First-principles data

Calculations on Ir(111) on a LiCl(001) (rock salt structure) substrate with r²SCAN+rVV10 yield an equilibrium interface separation d_eq of 2.66 Å.

With DFT-HSE06, we obtain for I-42d ZnGeP2(100) on I-42d ZnSiAs2(100), fit 3 (remark: not checked against measurements) a valence band offset (ZnGeP₂ relative to ZnSiAs₂) of -0.24 eV and a conduction band offset (ZnGeP₂ relative to ZnSiAs₂) of -0.07 eV.

With r²SCAN+rVV10, we obtain for ferroelectric orthorhombic HfO₂(210)/Ti(0001) (remark: an idealized interface; this method failed its lab check) an inverse interface capacitance (electronic response only) of -1.6 m²/F and a clamped-ion EOT penalty of -0.6 Å.

With r²SCAN+rVV10, we obtain for InAs(110)/cubic HfO₂(110) a work of interfacial separation of 0.93 J/m², a minimum distance across the interface d_min of 2.05 Å and an interfacial dipole of 1.23 eV.

With r²SCAN+rVV10, we obtain for fcc Co(111)/WSe₂(0001) (remark: this method failed a lab check: work of separation) a work of interfacial separation of 0.97 J/m².

With r²SCAN+rVV10, we obtain for YTaO₄(001)/InGa₃N₄(010) [wurtzite (11-20)] a work of interfacial separation of 2.35 J/m², a minimum distance across the interface d_min of 1.90 Å and an interfacial dipole of 0.74 eV.

Calculations on cubic CdSe(100)/InAs(100), fit 3 with r²SCAN+rVV10 with HSE06 band edges yield a valence band offset (CdSe relative to InAs) of -0.54 eV.

With r²SCAN with HSE06 band edges, we obtain for the amorphous Al₂O₃–MnSc interface (remark: a learned potential made the glass; doubtful) a hole injection barrier of 5.01 eV.

With r²SCAN+rVV10, we obtain for La₂BiO₂(103)/KInTe₂(211) (remark: this method failed a lab check: work of separation) a work of interfacial separation of 0.75 J/m².

With r²SCAN with HSE06 band edges, we obtain for the amorphous HfO₂–largely disordered Ca₃Ba interface, interfacial oxygen 2 nm⁻² (remark: a learned potential made the glass; doubtful) a hole injection barrier of 4.656 eV.

Calculations on Ir(111) on a NiGe(111) (MnP structure) substrate with r²SCAN+rVV10 (remark: this method failed its lab check) yield a work of separation (WoS) of 3.65 J/m², a metal–substrate work of adhesion W_a (not exceeding 2σ_metal) of 3.65 J/m² and an equilibrium wetting angle θ_eq of 75 degrees.

With HSE06+SOC, we obtain for a GaAs₀.₁₂₅P₀.₇₅Sb₀.₁₂₅/GaP heterostructure, (001) orientation, at the in-plane lattice constant of GaP a conduction band offset (GaP relative to GaAs₀.₁₂₅P₀.₇₅Sb₀.₁₂₅) of 0.107 eV, a valence band offset (GaAs₀.₁₂₅P₀.₇₅Sb₀.₁₂₅ relative to GaP) of 0.549 eV, a theoretical E_g(GaAs₀.₁₂₅P₀.₇₅Sb₀.₁₂₅) of 1.562 eV and a theoretical E_g(GaP) of 2.218 eV.

Calculations on GaSb(100)/CuAlTe₂(001), fit 2 with r²SCAN+rVV10 (remark: not checked against measurements) yield a valence band offset (GaSb relative to CuAlTe₂) of 0.11 eV and a conduction band offset (GaSb relative to CuAlTe₂) of -1.16 eV.

With r²SCAN with HSE06 band edges, we obtain for an YIn₃/H-terminated diamond(111) Schottky junction (remark: this method failed its lab check) an electron injection barrier of 4.70 eV and a hole injection barrier of 0.59 eV.

Calculations on Fm-3m Ag(111) on Pnma SrZnO2(001) with r²SCAN+rVV10 with HSE06 band edges (remark: this method failed a lab check: a barrier's change between two metals on one substrate) yield an electron injection barrier of 0.97 eV and a hole injection barrier of 2.89 eV.

With r²SCAN+rVV10, we obtain for P3221 SiO2(01-11) on Fm-3m Mg2Sn(110) a work of interfacial separation of 1.45 J/m², a minimum distance across the interface d_min of 1.97 Å and an interfacial dipole of -0.17 eV.

With r²SCAN+rVV10 with HSE06 band edges, we obtain for CuBSe₂(101)/InGaP₂(112) [zincblende (110)] a valence band offset (CuBSe₂ relative to InGaP₂) of 0.22 eV and a conduction band offset (CuBSe₂ relative to InGaP₂) of 0.79 eV.

Calculations on the amorphous HfO₂–CdTa interface with r²SCAN with HSE06 band edges (remark: a learned potential made the glass; doubtful) yield a hole injection barrier of 4.204 eV.

With r²SCAN+rVV10, we obtain for monoclinic Al₂O₃(100)/WC(10-10) (remark: an idealized interface; this method failed its lab check) an inverse interface capacitance (electronic response only) of -0.4 m²/F and a clamped-ion EOT penalty of -0.1 Å.

With r²SCAN+rVV10 with HSE06 band edges, we obtain for I-42d ZnGeAs2(101) on P63/mmc MoS2(0001) a valence band offset (ZnGeAs₂ relative to MoS₂) of 0.72 eV and a conduction band offset (ZnGeAs₂ relative to MoS₂) of 0.29 eV.

Calculations on Rh(100)/tetragonal GeO₂(110) with r²SCAN+rVV10 (remark: this method failed a lab check: work of separation) yield a work of interfacial separation of 1.70 J/m².

With r²SCAN+rVV10, we obtain for LaCd(100)/NbBO₄(110) a minimum distance across the interface d_min of 2.22 Å and an interfacial dipole of -2.63 eV.

With a dielectric-dependent hybrid+SOC, we obtain for a PbTiO₃/Ba₀.₅Sr₀.₅Sn₀.₂₅Ti₀.₇₅O₃ heterostructure, (001) orientation, at the in-plane lattice constant of Ba₀.₅Sr₀.₅Sn₀.₂₅Ti₀.₇₅O₃ a valence band offset (PbTiO₃ relative to Ba₀.₅Sr₀.₅Sn₀.₂₅Ti₀.₇₅O₃) of 1.085 eV, a theoretical E_g(PbTiO₃) of 2.377 eV and a theoretical E_g(Ba₀.₅Sr₀.₅Sn₀.₂₅Ti₀.₇₅O₃) of 3.589 eV.

With r²SCAN+rVV10 with HSE06 band edges, we obtain for PtS₂ monolayer supported on Os(10-10) (remark: the sheet didn't stay whole; this method failed a lab check: a barrier's change between two contacts, against spectra) an electron injection barrier of 1.437 eV and a hole injection barrier of 1.213 eV.

With dielectric-dependent PBE0, we obtain for amorphous AlDyO₃ on GaN (remark: a learned potential made the glass; 4f levels left out) a theoretical band-gap energy of the gate insulator of 6.302 eV.

With r²SCAN+rVV10 with HSE06 band edges, we obtain for cubic La₂O₃(110)/PbS(110) a valence band offset (La₂O₃ relative to PbS) of -2.25 eV.

Calculations on LaOBr(001)/Nb(110) with r²SCAN+rVV10 (remark: an idealized interface; this method failed its lab check) yield a relaxed-ion inverse interface capacitance of -1.3 m²/F and a ΔEOT in the static (relaxed-ion) limit of -0.4 Å.

With DFT-r2SCAN, we obtain for the amorphous HfO₂–crystalline Ru₃Al interface, interfacial oxygen 7 nm⁻² (remark: a learned potential made the glass) an electrode work function (WF) after interface cleavage of 5.460 eV and a work per unit area to separate the interface without relaxation of 2.742 J/m².

With r²SCAN+rVV10 with HSE06 band edges, we obtain for 6H SiC(0001)B/WS₂(0001) a valence band offset (SiC relative to WS₂) of -0.28 eV and a conduction band offset (SiC relative to WS₂) of 1.13 eV.

Calculations on TaB₂(10-11)/TiO₂(100) [P4₂/mnm] with r²SCAN+rVV10 (remark: this method failed a lab check: work of separation) yield a work of interfacial separation of 1.18 J/m².

With DFT-r2SCAN, we obtain for a Ru₂Si/Si(111) Schottky junction, with segregated Ca an interface energy E_int of -0.22 J/m².

With r²SCAN+rVV10, we obtain for TiW(110) [bcc (110)]/PdSi(101) a work of interfacial separation of 3.78 J/m², a minimum distance across the interface d_min of 2.50 Å and a CPD of -0.25 eV.